Calculated properties

AlMe3 adsorbed on bare Ru(10-10), coverage 1.09 per nm², intact
functional: r²SCAN+rVV10
remark: partly dissociated, with a bond stretched by over 18%; at best metastable, as a reacted form is lower in r2SCAN+rVV10
minimum Al-Ru distance between adsorbate Al and surface Ru: 2.56 Å
minimum C-Ru distance between adsorbate C and surface Ru: 2.20 Å
largest change in Al-C bond length on adsorption: 0.352 Å
largest change in C-H bond length on adsorption: 0.012 Å

Al(EtCp)(CH3) adsorbed on Al-terminated RuAl(100)
functional: rev-vdW-DF2
nearest surface Ru distance from adsorbate Al: 2.51 Å
minimum Al-Al bond length between adsorbate and surface: 2.53 Å
nearest surface Al distance from adsorbate C: 2.11 Å
largest Al-C bond length inside the adsorbate: 2.16 Å
r_max(C–C), adsorbate-internal bonds: 1.60 Å